First-principles data

Compound & Case & Method & Remark & Harmonic frequency [1/cm] \\
\hline
α-cristobalite SiO$_{2}$(101) surface with 4.9 single silanol groups per nm² & band of the bend of OH bonded to Hf and Si (mixed with the Hf-O stretch of OH bonded to Hf; the lower in wavenumber of 2 such; one mode per cell) at the reacting site after the step Hf-O-H* + InMe3 → Hf-O-InMe2* + CH4 (earlier: HfCl4 binds at O-H and loses Cl as HCl, then H2O replaces the grafted group's Cl with OH, releasing HCl (three times)), 1.6 nm² per periodic cell & r2SCAN+rVV10 & such values missed their lab check in r2SCAN+rVV10; the product may have lower forms; less sure, as it couples to atoms that were held & 568 \\